DFT results

Task: estimate the DFT-PBEsol result for the (001) surface plane of tantalum niobium molybdenum carbide (Ta2Nb2Mo2C3) in C2/m, #12 (14.0 Å thick film).
Answer: surface energy σ 2.6 J/m^2